Within PET-MAD-S 1.6 (machine-learned potential), orthorhombic Sc2Pd2CuAu [Amm2, #38] is found to have a lowest optical phonon at the zone centre (negative if imaginary) of 22.14 cm⁻¹.
Within PET-OMat-S (machine-learned potential), monoclinic NaLiZnPbSe4 [Pc, #7] (remark: without LO-TO splitting) is found to have a top optical phonon of 311 cm-1.